Simulation summary

Compound	System	Functional	Remark	log₁₀(r(TiSi2(001))/r(SiO2)), T = 150 °C
clean C54-type TiSi2(001) in comparison with amorphous SiO2 at a surface OH concentration of 4.1 per nm²	initial uptake of tricarbonyl(trimethylenemethane)ruthenium after the inhibitor aniline (100 Pa; a full layer wherever it stays), P_prec = 10 Pa	transition-state theory on optB88-vdW//r²SCAN+rVV10 (no better than guessing on published processes)	r2SCAN+rVV10 missed its lab check on sticking probabilities; first steps on ideal surfaces, not a film's selectivity; one patch of a glass that a learned potential made; the reference surface relaxed to a lower form; the slab has a lower form; this approach missed its lab check on selectivity; uptake on TiSi2(001) is rough	-43.2